DFT results

DFT-PBEsol run on hafnium titanate (HfTiO4) (P2/c) finished: shortest distance between two atoms = 1.914 Å
DFT-PBEsol run on Co-Fe compound CoFe (P2/c) finished: shortest distance between two atoms = 2.413 Å
DFT-PBEsol run on Mg-Zn compound Mg2Zn (C2/m) finished: shortest distance between two atoms = 2.621 Å
DFT-PBEsol run on TaNbP4 (tantalum niobium phosphide) (Cm) finished: shortest distance between two atoms = 2.202 Å